Computed values

compound & system & method & remark & result \\
\hline
P_Si–H complex near the Si(001)/HfSiO$_4$ interface & at a depth of 3.2 Å in Si, measured from interface 1 between its upper (001) face and HfSiO$_4$ & HSE & one site in one model; its depth differs with its charge & total spin magnetisation in charge state +1 1 Bohr magnetons; maximum Hirshfeld spin moment on a single atom (Si), charge state +1 0.07 Bohr magnetons \\
C-on-S substitutional defect in unsupported monolayer 2H-WS$_2$ subjected to 2% equibiaxial compression & - & HSE & such sites, shapes and spins missed their lab check & M$_{tot}$ (spin only, q = -2) 0.0 Bohr magnetons; d$_{min}$(C–W) in charge state -2 2.01 Å; Bader charge of the C atom in charge state -2 -1.18 e \\
H interstitial near where HfO$_2$ meets the (110) face of GaAs & 6.2 Å into the GaAs from interface 2, the lower (110) face of GaAs against HfO2, bonded to 1 As + 1 Ga at charge +1, bonded to 1 Ga at charge -1 & HSE & one site in one model & total spin magnetisation in charge state 0 1 Bohr magnetons; closest-neighbor bond length of the H atom, to Ga, charge state 0 1.668 Å; net atomic charge on the H atom from IAO population analysis, charge state 0 -0.07 e; maximum Hirshfeld spin moment on a single atom (As), charge state 0 0.35 Bohr magnetons \\
Pt_Si–H complex near the Si(001)/Si$_4$O$_5$N$_2$ interface & z = 3.4 Å into Si, with z = 0 at interface 1 & HSE & one site in one model & total spin magnetisation in charge state 0 1 Bohr magnetons; maximum Hirshfeld spin moment on a single atom (Pt), charge state 0 0.23 Bohr magnetons \\
Si vacancy with added H near the interface of pseudomorphic Si0.5Ge0.5 on Si(001) & z = 3.4 Å into Si, with z = 0 at interface 1 & HSE & one site in one model & total spin magnetisation in charge state -2 1 Bohr magnetons; closest-neighbor bond length of the H atom, to Si, charge state -2 1.491 Å; net atomic charge on the H atom from IAO population analysis, charge state -2 -0.06 e; maximum Hirshfeld spin moment on a single atom (Si), charge state -2 0.21 Bohr magnetons \\
gallium vacancy near the interface of SiO$_2$ with the two polar faces of Al$_{0.25}$Ga$_{0.75}$N & IF 1, metal-face (0001) Al$_{0.25}$Ga$_{0.75}$N against SiO$_2$, depth 5.8 Å in Al$_{0.25}$Ga$_{0.75}$N, NN: 4 N & HSE & one site in one model & total spin magnetisation in charge state -1 2 Bohr magnetons; minimum N–N distance across the vacancy (q = -1) 3.44 Å; maximum Hirshfeld spin moment on a single atom (N), charge state -1 0.74 Bohr magnetons \\
C interstitial near the nitrided SiO$_2$/4H-SiC interface on the polar (0001) and (000-1) faces & 0.6 Å into the amorphous SiO2 from interface 2, the C face, (000-1), of 4H-SiC against nitrided SiO2, bonded to 1 C + 1 O at charge +2, bonded to 1 C + 1 O + 1 Si at charge -2 & HSE & one site in one model & total spin magnetisation in charge state +1 1 Bohr magnetons; closest-neighbor bond length of the C atom, to O, charge state +1 1.201 Å; net atomic charge on the C atom from IAO population analysis, charge state +1 0.16 e; maximum Hirshfeld spin moment on a single atom (O), charge state +1 0.39 Bohr magnetons \\
regular Ge-Ge bond + 2 H, GeO$_2$/Ge(001) interface, model 2 & z = 0.0 Å into Ge, with z = 0 at interface 1 & HSE & one site in one model; the defect moves or rebonds away from this site & total spin magnetisation in charge state 0 0.00 Bohr magnetons \\
a Si dangling bond (backed by three N) with added S near the interface of Si3N4 on the polar faces of GaN & 1.0 Å into the amorphous Si3N4 from interface 2, the N face, (000-1), of GaN against Si3N4 & HSE & one site in one model; the passivant also bonds to other atoms & total spin magnetisation in charge state -1 0.00 Bohr magnetons; closest-neighbor bond length of the S atom, to Si, charge state -1 2.075 Å; net atomic charge on the S atom from IAO population analysis, charge state -1 -0.49 e \\
oxygen vacancy with an added hydrogen atom near the interface of orthorhombic HfO$_2$(100) deposited on amorphous SiO$_2$ & 0.3 Å from interface 1, on the orthorhombic HfO$_2$ side & HSE & one site in one model & total spin magnetisation in charge state +1 0.00 Bohr magnetons; closest-neighbor bond length of the H atom, to Hf, charge state +1 1.998 Å; net atomic charge on the H atom from IAO population analysis, charge state +1 -0.33 e \\
interstitial O near the interface of amorphous HfO2 on amorphous InGa3Zn2O8 & 0.4 Å into the amorphous InGa3Zn2O8 from interface 2, bonded to 1 Ga + 1 Hf + 1 O at charge 0, bonded to 1 Ga + 2 Hf + 1 Zn at charge -2 & HSE & one site in one model & total spin magnetisation in charge state -1 1 Bohr magnetons; closest-neighbor bond length of the O atom, to Ga, charge state -1 1.855 Å; net atomic charge on the O atom from IAO population analysis, charge state -1 -0.57 e; maximum Hirshfeld spin moment on a single atom (O), charge state -1 0.50 Bohr magnetons \\
H at an interstitial site near the interface between the WS$_2$ monolayer and its amorphous HfO$_2$ overlayer & z = 5.6 Å into a-HfO$_2$ (z = 0 at interface 2), nearest bonded atoms 1 O at q = +1 and 3 Hf at q = -1 & HSE06+D3(BJ) & one site in one model & total spin magnetisation in charge state -1 0.00 Bohr magnetons; closest-neighbor bond length of the H atom, to Hf, charge state -1 1.931 Å; net atomic charge on the H atom from IAO population analysis, charge state -1 -0.26 e \\
Au on Si's site near the interface of pseudomorphic Si0.75Ge0.25 on Si(001) & 2.0 Å on the Si side of interface 1, site bonded to 4 Si atoms & HSE & one site in one model & total spin magnetisation in charge state +1 0.00 Bohr magnetons; closest-neighbor bond length of the Au atom, to Si, charge state +1 2.412 Å; net atomic charge on the Au atom from IAO population analysis, charge state +1 0.62 e \\
N_O with added H near the a-SiO$_2$/a-InGaZnO$_4$ interface & d$_{int}$ = 3.0 Å (in a-InGaZnO$_4$, from interface #1) & HSE & one site in one model; the passivant doesn't stay bonded at the defect & total spin magnetisation in charge state +1 1 Bohr magnetons; maximum Hirshfeld spin moment on a single atom (N), charge state +1 0.60 Bohr magnetons \\
an O dangling bond (backed by two Hf) with F in place of the O near the interface of amorphous HfO2 on monolayer MoS2 & 1.2 Å into the amorphous HfO2 from interface 2 & HSE06+D3(BJ) & one site in one model & total spin magnetisation in charge state 0 0.00 Bohr magnetons; closest-neighbor bond length of the F atom, to Hf, charge state 0 2.154 Å; net atomic charge on the F atom from IAO population analysis, charge state 0 -0.54 e \\
V_Ga near the interface of pseudomorphic Al$_{0.25}$Ga$_{0.75}$N on GaN(0001) & Al$_{0.25}$Ga$_{0.75}$N side, 1.6 Å from interface 1, adjacent GaN (0001) with Ga polarity, 4 N bonded site & HSE & one site in one model; the defect moves or rebonds away from this site & total spin magnetisation in charge state +3 0.00 Bohr magnetons; minimum N–N distance across the vacancy (q = +3) 1.26 Å \\